First-principles data

compound; space group; case; theory; remark; result
half-Heusler ZrRuTe; -; -; DFT (r2SCAN); -; "highest linear electro-optical (Pockels) coefficient 1.09 pm/V; maximum n³r 68.1 pm/V; max. EO figure of merit n³r/ε_r (ε_r parallel to the field) 2.62 pm/V; refraction index 3.963"
Sr(OH)Cl; P6₃mc, hexagonal; -; DFT (r2SCAN); -; "lattice vibrational free energy at 50 K 103 meV/atom; lattice vibrational free energy at 100 K 100 meV/atom; lattice vibrational free energy at 200 K 85 meV/atom; lattice vibrational free energy at 298 K 63 meV/atom; lattice vibrational free energy at 600 K -43 meV/atom; lattice vibrational free energy at 1000 K -235 meV/atom"
double perovskite Y₂NiMnO₆; -; at 600 kelvin; r²SCAN+U; -; "κ_ph 3.8 W/(m·K); lattice thermal conductivity κ_l in the absence of isotopic disorder 3.8 W/(m·K); lattice thermal conductivity at a grain size of 100 nm 3.0 W/(m·K); phonon thermal diffusivity 1.1 mm²/s; C_V/V 3.55 MJ/(m³ K); anharmonic phonon linewidth as a percentage of phonon frequency (weighted by heat capacity) 3.6"
6H-ZnSe; P6₃mc, hexagonal; -; DFT (r2SCAN); signs depend on the cell's orientation; "ionic contribution to the Pockels coefficient r33 -0.26 pm/V; ionic contribution to the Pockels coefficient r13 0.16 pm/V; ionic contribution to the Pockels coefficient r51 0.15 pm/V"
TlYbS₂; R3̄m, rhombohedral; -; DFT (r2SCAN); -; total magnetic moment per atom 0.00 μB/atom
Sr₂CaF₆; Immm, orthorhombic; -; DFT (r2SCAN); without LO-TO splitting; highest-frequency Γ mode without LO–TO splitting 352 cm-1
HgCdSeS; R3m, rhombohedral; holes in the valence band; HSE06 with spin–orbit coupling; -; "max. power factor/τ (T = 300 K) 5.1 ×10¹⁰ W/(m K² s); max. power factor/τ (T = 600 K) 17 ×10¹⁰ W/(m K² s); max. power factor/τ (T = 900 K) 34 ×10¹⁰ W/(m K² s)"
La2ScVO6; P21/c; -; hybrid DFT (HSE06); -; "electronic contribution to the dielectric constant 4.60; refraction index 2.14; birefringence 0.055; reflectance R (hν < E_g) 0.133; electronic polarizability 16.6 Å³ per formula unit"
La₂YScSe₆; P2₁/c, monoclinic; at 600 kelvin; r²SCAN+rVV10; -; "frequency at 50% cumulative lattice thermal conductivity 41 cm-1; frequency at 90% cumulative lattice thermal conductivity 163 cm-1"
Cu₂C₃S₃; P1̄, triclinic; -; DFT (r2SCAN); -; "Cu RMS displacement per axis at 298 K 0.146 angstrom; C RMS displacement per axis at 298 K 0.095 angstrom; S RMS displacement per axis at 298 K 0.112 angstrom"
BiGaSe3; Ama2; -; HSE06 with spin–orbit coupling; -; undoped thermopower S at 900 K with relaxation time inversely proportional to the DOS -746 μV K⁻¹
Pb₄Zr₃TiO₁₂; Pm, monoclinic; holes in the valence band; r²SCAN with spin–orbit coupling; -; "S (900 K, doping 1e+18 cm⁻³) 702 μV K⁻¹; S (900 K, doping 1e+19 cm⁻³) 504 μV K⁻¹; S (900 K, doping 1e+20 cm⁻³) 310 μV K⁻¹; S (900 K, doping 1e+21 cm⁻³) 140 μV K⁻¹"
BaZn₂(PO₄)₂; P2₁/c, monoclinic; -; DFT (r2SCAN); -; "electronic contribution to the dielectric constant 2.64; ε_ion 4.38; refraction index 1.62; birefringence 0.018; reflectance R (hν < E_g) 0.057; electronic polarizability 16.2 Å³ per formula unit"
YPtIn; P6̄2m, hexagonal; -; PBEsol with spin–orbit coupling; -; "electrical resistivity along the a axis at 300 K 74 micro-ohm cm; resistivity ρ_c at T = 300 K 29 micro-ohm cm"
CsSn₂Br₅; I4/mcm, tetragonal; n-type conduction; HSE06 with spin–orbit coupling; -; "S (300 K, doping 1e+18 cm⁻³) -481 μV K⁻¹; S (300 K, doping 1e+19 cm⁻³) -283 μV K⁻¹; S (300 K, doping 1e+20 cm⁻³) -96 μV K⁻¹; S (300 K, doping 1e+21 cm⁻³) -59 μV K⁻¹"
N-melilite (Y₂Si₃O₃N₄); -; at 600 kelvin; DFT (r2SCAN); -; "median mean free path of heat-carrying phonons 8.8 nm; median group velocity v_g of the heat carriers 4.1 km s⁻¹; median relaxation time of heat-carrying phonons 2.4 ps"